Simulation summary

At the r2SCAN+rVV10 level, the band of the O-H stretch of OH bonded to Si (one mode per cell) at the reacting site after the step O-SiMe3* + SiCl4 → O-SiCl3* + SiMe3Cl (earlier: SiMe3(NMe2) binds at O-H and loses NMe2 as HNMe2) on α-cristobalite SiO2(101) with 4.9 single silanols per nm² (1.6 nm² cell) (remark: not checked against measurements; the product may have lower forms) shows an infrared intensity (per cell, field normal to the surface) of 42 km/mol.